Computed values

Formula; Symmetry; System; Method; Remark; Result
diffusion of silicon along the Σ3 (111)[1-10] symmetrical tilt grain boundary in face-centered cubic rhodium; -; -; r²SCAN; this method missed its lab check; "Q = E_f + E_m along [1-10] (E_f = 0 if no defect must form) 2.59 eV; Q = E_f + E_m along [11-2] (E_f = 0 if no defect must form) 2.59 eV; activation energy in the easiest direction minus the bulk value -0.26 eV; difference between grain-boundary and bulk activation energies plus segregation energy (lowest-barrier direction) -0.33 eV"
AlH(CH3)2 on Al/Sc-terminated Al3Sc(111) with 8.6 preadsorbed CH3 per nm²; -; 1.16 nm² cell; RPBE//rev-vdW-DF2; "a rough estimate, and no saddle; the path's top lies elsewhere"; E_pen through the adlayer (relative to the gas phase) 1.80 eV
non-crystalline Ga-Zn oxide of metal composition Ga:Zn = 1:2; -; "O atom (bonded to 2 Ga and 1 Zn; 2.86 Å from the defect) at interstitial H (charge -1; as a hydroxyl; nearest metals Ga at 2.3 Å, Zn at 2.4 Å, Zn at 2.6 Å, Zn at 2.7 Å and Zn at 3.0 Å)"; LAK on r2SCAN geometries; "such values missed their lab check; a learned potential made the glass; metals trap two of the electrons, and in HSE06 such forms are almost never as stable as charge +1; includes a lasting rearrangement of the glass"; electric quadrupole coupling constant C_Q of the O-17 nucleus 5.01 MHz
clean (10-10) surface of GaN; -; "C atom (bonded to 3 H and Pt; C-Pt 2.04 Å; one of 2 alike) of intact adsorbed Pt(MeCp)Me3, coverage 1.01 per nm²"; r2SCAN on r2SCAN+rVV10 geometries; "partly dissociated, with a bond stretched by over 18%; at best metastable, as a reacted form is lower"; "ground-state partial charge on C from Bader analysis -0.07 e; Bader charge of C with the core hole (hole charge included) -1.02 e; core-hole-induced increase in the adsorbate's Bader electron count (overestimates CT) 0.33; CLS_max − CLS_min for C 1s over like atoms (initial state) 0.17 eV"
amorphous In-Ga-Zn oxide (In:Ga:Zn = 1:1:2); -; "In atom (bonded to 6 O; 3.02 Å from the defect) at interstitial H (charge -1; as H on metal; nearest metals Zn at 1.8 Å, Zn at 1.8 Å, Zn at 2.5 Å, Zn at 2.7 Å and In at 3.0 Å)"; HSE06 on r2SCAN geometries; "such values missed their lab check, which had only other elements; a learned potential made the glass; usually not the lowest form at this charge; the sign means little, as η is near 1"; ¹¹⁵In quadrupolar coupling constant C_Q 166 MHz
an adlayer of atomic O on Al/Ru-terminated RuAl(110); -; 1.01 nm² cell; rev-vdW-DF2; not checked against measurements; "average formation energy per adsorbate at a coverage of 1.0 nm⁻², relative to gas-phase O2 -3.20 eV; average formation energy per adsorbate at a coverage of 3.9 nm⁻², relative to gas-phase O2 -3.17 eV; average formation energy per adsorbate at a coverage of 5.9 nm⁻², relative to gas-phase O2 -3.19 eV; average formation energy per adsorbate at a coverage of 7.9 nm⁻², relative to gas-phase O2 -3.19 eV"
tantalum trialuminide; I4/mmm; D022 structure, under a constant hydrostatic tension of 2 GPa, in tension along [100], other stresses relaxed, stress and strain counted from the hydrostatic state; r²SCAN; -; "volume strain ε_V in tension at ε = 1% 0.5 %; volume strain ε_V in tension at ε = 2.5% 1.4 %; volume strain ε_V in tension at ε = 5% 2.9 %; volume strain ε_V in tension at ε = 7.5% 4.5 %; volume strain ε_V in tension at ε = 10% 6.0 %; volume strain ε_V in tension at ε = 12.5% 7.4 %"
the aqueous cleavage of the Si-N bond of Si(NH2)3-NH2 (a cluster model of silicon nitride) by F⁻; -; 3 further explicit waters, etchant at 1 mol/L, associative path; LC-ωPBE-D3(BJ)/SMD//B3LYP-D4; this method missed its lab check; ΔG(INT3, adduct) vs. separated reactants at 25 °C 42.1 kJ/mol
InGaZnO4 quenched into the amorphous state at 3 K ps⁻¹; -; "H atom (neighbours Zn at 1.72 Å (which has 4 O), In at 1.96 Å (5 O); nearest O at 2.58 and 2.58 Å) at an O vacancy with one H 4.4 Å away (charge +1; as H on metal; the missing O was bonded to 2 Ga and 1 Zn; the metals nearest to the vacant site are Ga at 1.8 Å, Ga at 2.0 Å, Zn at 2.7 Å, Zn at 2.9 Å and Zn at 3.2 Å)"; r²SCAN; "such values missed their lab check, which had only other elements; a learned potential made the glass"; "C_Q(²H) 0.035 MHz; asymmetry parameter of the nuclear quadrupole interaction 0.63"
monoclinic hafnium oxide; P2_1/c; aluminum dopant on a hafnium site paired with a tungsten dopant on a hafnium site (Al_{Hf}–W_{Hf}), charge 0, spin 1/2, about C1 symmetry, nucleus: W with 7 O at 1.93 to 2.20 Å, part of the defect and with the most spin; DD-PBE0 on HSE06 geometries; "transition-metal guests' couplings missed their lab check; the orbital term is left out, and may be large; the isotropic part lacks core polarization"; b(¹⁸³W) (hyperfine tensor with A∥ = a + 2b) 36.8 MHz
Ge(111), with one F on each top Ge atom; -; "etch step (*Ge)GeF3 + HCl(g) → *GeH + GeClF3(g) (HCl breaking the last Ge-Ge back bond; once the site has reacted with 2 F2), 1.25 nm² cell"; rev-vdW-DF2//r2SCAN+rVV10; "not checked against measurements; a better way to the gas may need less; an adsorbed atom starts beneath the surface; other bonds change too"; product desorption energy 0.48 eV
sapphire (alumina); -; sodium dopant on an aluminum site (Na_{Al}), charge 0, spin 1, about C1 symmetry, nucleus: Al with 6 O at 1.78 to 2.03 Å, 1.96 Å from the atom with the most spin, mean of 2 alike; HSE; the isotropic part lacks core polarization; "principal ²⁷Al hyperfine coupling of smallest magnitude -6.78 MHz; intermediate-magnitude principal component of A(²⁷Al) -7.92 MHz; largest-magnitude principal value of the ²⁷Al hyperfine tensor -8.33 MHz"